Computed values

[r2SCAN] HfPtPd2 (I4/mmm): length of lattice vector a = 3.974 Å, unit-cell edge length c = 8.108 Å, crystal density = 15.21 g/cm³, mean nearest-neighbour (NN) spacing = 2.810 Å